Computed values

r²SCAN+rVV10 run on polar orthorhombic (Pca21) HfO2 with Ca on 3.12% of the cation sites and Nb on 6.25% of the cation sites, stress-free, one quasi-random Hf29Nb2CaO64 cell, uniform polarization reversal through the tetragonal structure finished: mean anion travel with respect to the cation sublattice = 0.574 Å, effective charge per anion over the polarization reversal path = -1.96 e
rev-vdW-DF2//r²SCAN+rVV10 run on hydroxylated monoclinic ZrO2(-111), with 4.5 bridging OH per nm², reaction O-Zr(C5H5)(NMe2)2* + O3 → O-Zr(C5H5)(NMe2)(NMeCH2-OOOH)* (oxidant's insertion; following O-H* + ZrCp(NMe2)3 → O-Zr(C5H5)(NMe2)2* + HNMe2; the grafted Zr is bonded to two O of the surface), 1.33 nm² cell (remark: not checked against measurements; a barrierless path may exist; a lower path may exist; a spin crossing wasn't calculated; one determinant describes ozone poorly; other bonds change too) finished: apparent barrier referenced to separated reactants = -0.23 eV, reverse barrier relative to an intermediate state = 2.35 eV
PBEsol on rescaled r²SCAN geometries run on molybdenum (Mo) (Im-3m), C-S pair (interstitial C and S on Mo's site), pair at 2.79 Å in a cell of 108 lattice sites, no bridging host atoms, 5 Mo in the first shell of C (remark: not checked against measurements; the interaction reaches far, so further shells and periodic images may matter; may not be converged with the k-mesh) finished: pair binding energy (positive when binding is favorable) = -0.066 eV
r²SCAN+rVV10 run on silicon-rich a-SiN:H ([H] = 13 at.%, cell composition Si52N56H16), reaction Si-H + NH3 → Si-NH2 + H2 of one molecule with one Si-H bond, at one 1.49 Å bond picked for a low product, with the attacked Si bonded to 1 H, 2 N and 1 Si, and the leaving H to 1 Si, before the molecule comes (remark: the glass is a bond-switching model) finished: Bader atomic charge Q of the attacked silicon centre = 2.19 e, Bader charge q(H) of the leaving atom = -0.65 e
ωB97X-D3(BJ) run on gaseous ScH3 finished: dipole moment μ = 0.05 D
r²SCAN run on RhAl (Pm-3m), Zr on Rh's site (remark: not checked against measurements; may not be converged with the cell's size) finished: defect formation energy of dissolved Zr, chemical potentials fixed by bulk Zr and bulk Rh = 3.44 eV
rev-vdW-DF2//r²SCAN+rVV10 run on β-ZrF4(100) carrying one extra ZrF4 formula unit, reaction Zr* + 4 F* + 3 HCOOH(g) → ZrF(HCOO)3(g) + 3 HF(g) at the added Zr atom (originally bonded to 6 F), 1.54 nm^2 surface supercell (remark: r2SCAN+rVV10 missed its lab check on which materials etch) finished: overall energy of reaction per atom etched = 2.06 eV
RPBE-D3//r²SCAN+rVV10 run on MoO2Cl2 on clean sphalerite-structure ZnS(110), undissociated, 0.82 molecules/nm² (remark: the same calculation in r2SCAN+rVV10 missed its lab check) finished: adsorbate binding energy Eb (more negative = stronger binding) = -1.04 eV